Calculated properties

[PET-MAD-S 1.6 (machine-learned potential)] Ag3CuRb2Fr2Te4 (No. 8): formation enthalpy = -0.7 eV atom⁻¹